{"formula": "hydroxylated m-HfO₂(1̄11) slab with 2.3 singly coordinated and 2.3 bridge-bonded OH groups per nm² of surface", "case": "Si atom (bonded to 3 I, and to O of the surface) of intact adsorbed SiI4, adsorbate coverage of 0.76 per nm²", "xc": "r2SCAN on r2SCAN+rVV10 geometries", "remark": "partly dissociated, with a bond stretched by over 18%; at best metastable, as a reacted form is lower", "Bader atomic charge q(Si) in the electronic ground state [e]": 2.10, "Bader charge on core-ionised Si, counting the hole's positive charge [e]": 1.04, "adsorbate's uptake of Bader electrons in response to core ionisation (overstates the charge transfer)": 0.29}
{"formula": "H interstitial near the amorphous SiO₂/monolayer MoS₂ interface", "case": "site 0.4 Å deep in the MoS₂ monolayer from interface 2, bound to 1 O (charge +1) or to 1 S (charge -1)", "xc": "HISS", "remark": "one site in one model; a metastable level in HSE06; the same calculation in HSE06 missed its lab check", "trap energy above the valence band of 1L MoS₂, 0/-1 transition [eV]": 1.87}
{"formula": "pristine (010) facet of β-phase Ga₂O₃", "case": "O atom (in O2; bonded to O, and to Ga of the surface; accepting an H bond from O; one of 2 alike) of reacted H2O2 (split into O2 (on Ga) and 2 × H (on O)), adsorbate coverage of 0.73 per nm²", "xc": "HSE06 ΔSCF on r2SCAN+rVV10 geometries", "remark": "not checked against measurements; the surface is metastable, as it has a lower form; other products may be lower; less sure, as electrons probably drifted into a level that the hole pulls down", "BE(O 1s) − BE(O 1s of O bonded to H and O in gaseous H₂O₂) [eV]": -3.31}
{"formula": "bilayer of H-MoSTe (S-Mo-Te from the bottom) in AbA BcB stacking", "case": "sites labeled bottom to top, uppercase for anions and lowercase for cations", "xc": "LDA", "remark": "not checked against measurements; rough, as the gap is nearly or fully closed", "valence band edge referenced to the upper vacuum level [eV]": -3.658, "conduction band edge Ec relative to the vacuum level on the upper side [eV]": -3.544}